DFT results

an extra Co atom in amorphous Nb2O5 (charge 0, mean over cells' lowest sites) was studied in PBEsol on r2SCAN geometries (remark: not checked against measurements; a learned potential made the glass; charge or spin leaves the guest in some cells), where its solution energy (against bulk Co) equals 1.26 eV and its solution energy (against a free Co atom) equals -4.56 eV.
Within r²SCAN, a single interstitial Rh atom in a-ZrO2 (q = +2, midgap Fermi level, mean over the most stable site in each supercell) (remark: not checked against measurements; a learned potential made the glass) is found to have a solution energy (against bulk Rh) of 1.53 eV and a solution energy (against a free Rh atom) of -3.88 eV.
Within PBEsol on r2SCAN geometries, a single interstitial Co atom in a-WO3 (q = +2, midgap Fermi level, mean over the most stable site in each supercell) (remark: not checked against measurements; a learned potential made the glass; the glass settled further in some cells) is found to have a solution energy (against bulk Co) of -1.55 eV and a solution energy (against a free Co atom) of -7.37 eV.
Within PBEsol on r2SCAN geometries, a substitutional In impurity at the Si site in Ni1 Si2 (Fm-3m) (remark: not checked against measurements) is found to have a solution energy (against bulk In and bulk Si) of 0.98 eV.